DFT results

With RPBE, we obtain for CsCl-type SrCd (applied [001]–[110] shear of +2.25%) a density of states within about 0.2 eV of the Fermi level of 0.671 states/eV per atom, a mean Fermi velocity of 6.003 10⁵ m/s, an energy relative to the unstrained cell of 1.035 meV/atom and a shear stress of 0.444 GPa.